With r²SCAN, we obtain for PmScSiO5 (#2) (remark: 4f moments left out) a net magnetic moment μ of 0.00 μB per atom.
Calculations on La2Er2Mg2InAl (P-4m2) with r²SCAN (remark: 4f moments left out) yield a net magnetic moment μ of 0.00 μB per atom.
With r²SCAN+rVV10, we obtain for AgSi3As5 (#186) a net magnetic moment μ of 0.00 μB per atom.
With r²SCAN+rVV10, we obtain for WP2Se7 (#4) a net magnetic moment μ of 0.00 μB per atom.
Calculations on Y2VMoO6 (#14) with r²SCAN+U yield a net magnetic moment μ of 0.10 μB per atom.
Calculations on TiTe (P4/nmm) with r²SCAN yield a net magnetic moment μ of 0.00 μB per atom.
With r²SCAN, we obtain for CrFeP2 (#31) a net magnetic moment μ of 0.79 μB per atom.
Calculations on Ba3Sb2 (I-42d) with r²SCAN+rVV10 yield a net magnetic moment μ of 0.00 μB per atom.
With r²SCAN+U, we obtain for Y2TiVO6 (#14) a net magnetic moment μ of 0.00 μB per atom.
With r²SCAN+U, we obtain for CrReO4 (#12) a net magnetic moment μ of 0.00 μB per atom.
With r²SCAN+U+rVV10, we obtain for Mn2SiO4 (#70) a net magnetic moment μ of 0.00 μB per atom.
Calculations on Ga2SbP (#122) with r²SCAN yield a net magnetic moment μ of 0.00 μB per atom.